Calculated properties

Compound & System & Method & Remark & Result \\
\hline
dehydrated a-SiO$_2$ surface carrying free OH groups (1.4 per nm²) alongside strained, exposed Si atoms & C atom (in C7H6O; bonded to H and 2 C; one of 5 alike) of reacted benzaldehyde (inserted into a surface Si-O bond), surface coverage 0.69 nm⁻² & r²SCAN+rVV10 & one small patch, and a learned potential made the glass; the surface is metastable, as it has a lower form; other products may be lower & C–H bond length 1.08 Å; r(C-C) 1.39 Å; Δz above the uppermost heavy atom of the adsorbate-free surface 0.9 Å \\
bare Ru(0001) & C atom (bonded to H and 2 C; one of 3 alike) of intact adsorbed benzene, coverage 0.99 per nm² & r²SCAN+rVV10 & - & C–H bond length 1.09 Å; r(C-C) 1.44 Å; Δz above the uppermost heavy atom of the adsorbate-free surface 2.1 Å \\
Ir(111)-(2×2) with 0.25 ML of O in fcc sites & C atom (bonded to H and 2 C, and to O of the surface) of intact adsorbed aniline, surface coverage 0.98 nm⁻² & r²SCAN+rVV10 & a bond of the surface opens & C–H bond length 1.11 Å; shortest C-C bond distance 1.51 Å; length of the longest carbon–carbon bond 1.52 Å; C(adsorbate)-O(surface) bond distance 1.39 Å; Δz above the uppermost heavy atom of the adsorbate-free surface 1.4 Å \\
bare (100)-oriented silicon surface with asymmetric dimers in a primitive (2×2) pattern & C atom (bonded to H and 2 C; one of 4 alike) of intact adsorbed MgCp2, surface coverage 0.85 nm⁻² & r²SCAN+rVV10 & partly dissociated, with a bond stretched by over 18% & C–H bond length 1.08 Å; shortest C-C bond distance 1.37 Å; length of the longest carbon–carbon bond 1.47 Å; Δz above the uppermost heavy atom of the adsorbate-free surface 2.3 Å \\